DFT results

formula, space group, case, theory, remark, surface energy [J m-2]
triclinic Hf2ON2(111) slab, P1, -, DFT (r2SCAN), -, 1.52
monoclinic PbSm2ZrO7(101) slab, P2/c, -, DFT (r2SCAN), may be polar, 1.16
Hf3Au2N2, Pmmn, (001) surface, DFT (r2SCAN), -, 1.14
cubic Gd4PdGa12(110) slab, Im-3m, -, DFT (r2SCAN), -, 1.13